{"formula": "Mg₂AlN₂I", "sg": "#119", "case": "Co_Mg center (4-fold site), site fraction 1/10", "xc": "r2SCAN meta-GGA", "substitution energy [eV]": 2.6}